{"formula": "Ti2Pt9Ge", "sg": "P4/mmm", "xc": "DFT (LDA)", "remark": "doubtful: the average over energy may be far from the value at the Fermi level itself, and can even change the other way", "density of states within about 0.4 eV of the Fermi level [states/eV per atom]": 0.626}
{"formula": "Ta2NbMo8 (001) surface", "sg": "C2/m", "case": "slab thickness = 13.7 Å", "xc": "DFT-r2SCAN", "density of states within about 0.2 eV of the Fermi level [states/eV per atom]": 0.684}